Computed values

compound & space group & case & expt. & theory & remark & E$_{surf}$ [J/m2] \\
\hline
tetragonal Ba$_{2}$MnSb$_{4}$Ti & I$\bar{4}$m2 & (100)-oriented surface, 11.1-Å-thick slab & - & DFT-r2SCAN & doubtful: it includes the strain energy of another functional's geometry & 0.8 \\
orthorhombic PtSiZr & Pnma & (001)-oriented surface, 7.5-Å-thick slab & - & DFT (LDA) & doubtful: it includes the strain energy of another functional's geometry & 2.8 \\
monoclinic ordered Sc$_{0.8}$Al$_{0.2}$N & C2/m & (100)-oriented surface, 4.5-Å-thick slab & - & PET-OMat-S (machine-learned potential) & - & 3.1 \\
orthorhombic CuNa$_{2}$O$_{2}$ & Immm & (010)-oriented surface, 6.8-Å-thick slab & - & RPBE & doubtful & 0.7 \\
Al3PN2 & Cmc21 & (110) surface, 15.1 Å film & - & PBE+D3(BJ) & doubtful: it includes the strain energy of another functional's geometry & 1.6 \\
scheelite-type YAsO4 & I41/a & (001) surface, 8.4 Å film & - & DFT-PBEsol & - & 0.8 \\
trigonal AuCuSn$_{2}$ & P$\bar{3}$m1 & (11$\bar{2}$0)-oriented surface, 8.5-Å-thick slab & - & PET-OMat-S (machine-learned potential) & - & 0.7 \\
monoclinic GeSb$_{2}$Se$_{2}$SnTe$_{3}$ & Cm & (010)-oriented surface, 8.9-Å-thick slab & - & rSCAN & doubtful: it includes the strain energy of another functional's geometry & 0.2 \\
TiNbGeSi$_3$ & C2, no. 5 & (100)-oriented surface, 4.2 Å thick film & - & DFT-PBEsol & - & 1.8 \\
hcp Cd & P6$_{3}$/mmc & (10$\bar{1}$1)-oriented surface, 11.9-Å-thick slab & Cd (phase not stated): mean surface energy = 0.675 J/m² (563 to 573 K) & PET-MAD-S 1.6 (machine-learned potential) & doubtful: the cells may differ in a second way, such as a distortion that only some of them made, so their differences needn't come from the stated change & 0.5 \\
L12 Fe3Pt & Pm-3m & (111) surface, 4.2 Å film & - & MACE-MPA-0 (machine-learned potential) & - & 1.8 \\
tetragonal ordered CdS$_{0.6}$Te$_{0.4}$ & I$\bar{4}$m2 & (100)-oriented surface, 6.6-Å-thick slab & - & DFT-PBE & - & 0.3 \\
B2 MgSc & Pm-3m & (110) surface, 10.1 Å film & - & DFT (LDA) & - & 1.1 \\
cubic In & Im$\bar{3}$m & (111)-oriented surface, 8.8-Å-thick slab & In (I4/mmm): mean surface energy = 0.674 J/m² (high temperature, near melting point) & DFT-PBE & - & 0.3 \\
trigonal ordered Sc$_{0.5}$Al$_{0.5}$N & P3m1 & (11$\bar{2}$0)-oriented surface, 5.0-Å-thick slab & - & PET-OMAD-S (machine-learned potential) & - & 1.7 \\
W2Mo & C2/m & (110) surface, 9.0 Å film & - & EAM (force field) & - & 2.8 \\